* a-InGaZnO₄ (low density, 5.24 g/cc), In atom (neighbours O at 2.05, 2.11, 2.14, 2.16 and 2.48 Å; nearest metal Ga at 3.05 Å; 6.65 Å from the defect) at an O vacancy holding one H (charge 0; as H on metal; the missing O was bonded to 1 In, 1 Ga and 1 Zn; nearest metals Zn at 1.9 Å, In at 2.3 Å, Ga at 3.2 Å, In at 3.7 Å and In at 3.8 Å): r2SCAN (remark: not checked against measurements; a learned potential made the glass; it may ionize in a larger cell; this method's Ga and In couplings were 30 to 70% too small in two measured radicals; the isotropic part lacks core polarization; this form is never the stable one in HSE06) isotropic ¹¹⁵In HFCC 604 MHz, principal ¹¹⁵In hyperfine coupling constant of least magnitude 601 MHz, intermediate-magnitude principal value of the ¹¹⁵In hyperfine tensor 602 MHz, ¹¹⁵In A-tensor principal value (largest by absolute value) 608 MHz